Task: estimate the HSEsol result for Sr2CdSi (Amm2).
Answer: theoretical band gap 0.00 eV